Calculated properties

When a surface O atom (bonded to Si, and to Hf of the adsorbate; 0.3 Å below the adsorbate-free surface's top heavy atom) beside the adsorbed product of the step O-H* + Hf(MeCp)2Me(OMe) → O-Hf(MeCp)Me(OMe)* + MeCpH on α-cristobalite SiO2(101) surface with 4.9 single silanol groups per nm² (θ = 0.61 nm⁻²) is calculated with r2SCAN+rVV10 (remark: the product may have lower forms), the d_O-Si is 1.60 Å and the r(O_surf–Hf_ads) is 1.95 Å.